Pb2SnS2Cl2 (space group C2/m, #12) | HSE06 hybrid DFT | theoretical minimum direct energy gap 1.81 eV | theoretical energy gap including spin-orbit interaction 1.52 eV | theoretical E_g^dir (with SOC) 1.67 eV
monoclinic BaCO3 | r2SCAN meta-GGA | effective mass of holes in the b direction 2.1 m0 | m_h* at 5° from [10−1] 2.3 m0 | m_h* at 20° from [101] 11 m0
Y6As3PS2 (space group C2/m, #12) | r2SCAN meta-GGA | ΔE_f -2.02 eV per atom
Na3Bi2InS6 (space group C2/m, #12) | r2SCAN meta-GGA | m_e* 0.54 m0
Fe3TiSb2(PO4)6 (space group P1, #1) | r2SCAN+U | theoretical band-gap energy 0.51 eV
CaBiVO5 (space group Pbca, #61) | r2SCAN meta-GGA | ΔE_f -2.52 eV per atom
PdRh2Se4 (space group C2/m, #12) | r2SCAN meta-GGA | Pd 4d projected DOS at the Fermi level (states/eV per Pd atom) 0.76 | Rh 4d projected DOS at the Fermi level (states/eV per Rh atom) 0.44 | Se 4p projected DOS at the Fermi level (states/eV per Se atom) 0.44
MgGa8 (space group I4/mmm) | r2SCAN meta-GGA | avg. Bader vol. (Mg) 6.5 Å3 | avg. Bader vol. (Ga) 19.3 Å3
Y6IrI10 (space group P-1, #2) | r2SCAN+rVV10 | single-crystal elastic constant C24 -0.6 GPa | single-crystal elastic constant C25 -1.7 GPa | single-crystal elastic constant C26 -4.6 GPa | single-crystal elastic constant C34 -6.1 GPa | single-crystal elastic constant C35 -3.8 GPa | single-crystal elastic constant C36 0.0 GPa
ScIrB4 (space group Pbam, #55) | r2SCAN meta-GGA | colour parameter L* 70 | a* coordinate in CIELAB color space 2 | CIELAB b* (+ yellow, − blue) -3 | C*_ab 3
CeU2O6 (space group Immm, #71) | r2SCAN+U | net magnetic moment μ 0.44 μ_B/atom
Fr2CrI4 (space group I4/mmm, #139) | HSE06 hybrid DFT | theoretical single-spin-channel band gap 4.43 eV
C14H18Fe (space group P-1, #2) | r2SCAN+rVV10 | μ_0M_s 0.043 T
AgNiP4O12 (space group C2/c) | r2SCAN+U | single-crystal elastic constant C11 66.5 GPa | single-crystal elastic constant C12 34.3 GPa | single-crystal elastic constant C13 32.7 GPa | single-crystal elastic constant C22 136 GPa | single-crystal elastic constant C23 60.2 GPa | single-crystal elastic constant C33 94.2 GPa
SrCa2Rh (space group Cmcm, #63) | r2SCAN meta-GGA | DOS at E_F 0.59 per eV per atom
Sr2YPt4Ge3 (space group P-4m2) | r2SCAN meta-GGA | DOS(E_F) (with SOC) 0.42 per eV per atom